Computed values

Compound; Method; Remark; 0 K thermochemical threshold energy [eV]
the gas-phase dissociative electron attachment e⁻ + Te(vinyl)Cl → Te(vinyl) + Cl⁻; ωB97M-V//ωB97X-D3(BJ); not checked against measurements; -1.01